{"formula": "NiPtBi2(11-20)", "sg": "P-3m1", "case": "8.5 Å slab", "xc": "N12", "electronic density of states near the Fermi level (within about 0.2 eV) [states/eV per atom]": 0.597}